First-principles data

- pristine bixbyite In2O3(111) surface, ligand transfer O* + SOCl2 → O-SOCl* + Cl*, which hands Cl to a top In atom (originally bonded to 5 O), periodic surface cell, 1.78 nm² in area: r2SCAN+rVV10 (remark: the ligand ends on another atom) Cl-In distance in the product between the atoms that were meant to bond 4.02 Å, length of the newly formed S-O bond in the product 1.52 Å